{"compound": "glassy InGaZnO₄", "system": "O atom (bonded to 2 In and 2 Zn at 1.95 to 2.28 Å), quenched, defect-free, sample ID 2", "method": "HSE06 on r2SCAN geometries", "remark": "such values missed their lab check; a learned potential made the glass", "quadrupole coupling C_Q of ¹⁷O [MHz]": -2.89}
{"compound": "α-cristobalite SiO2(101) with 4.9 single silanols per nm²", "system": "band of the bend of CH bonded to two C and Hf (mixed with the C-C stretch of CH bonded to two C and Hf; the highest in wavenumber of 6 such; 2 modes per cell) at the reacting site after the step O-H* + HfCp(NMe2)3 → O-Hf(C5H5)(NMe2)2* + HNMe2, 1.6 nm² cell", "method": "r2SCAN+rVV10", "remark": "not checked against measurements; the product may have lower forms", "infrared intensity (per cell, field normal to the surface) [km/mol]": 2.2}